Calculated properties

Compound  System  Theory  Remark  log10[uptake rate on Mo(110) / uptake rate on HfO2] at 250 °C
clean Mo(110) compared with amorphous HfO2 with an OH density of 6.7 nm⁻²  initial uptake of MoCl5 after the inhibitor pyridine (100 Pa; a full layer wherever it stays), precursor pressure at the surface 10 Pa  transition-state theory on optB88-vdW//r2SCAN+rVV10 (no better than guessing on published processes)  r2SCAN+rVV10 missed its lab check on sticking probabilities; first steps on ideal surfaces, not a film's selectivity; one patch of a glass that a learned potential made; this approach missed its lab check on selectivity; uptake on HfO2 may be too high; uptake on Mo(110) may be too high  0.0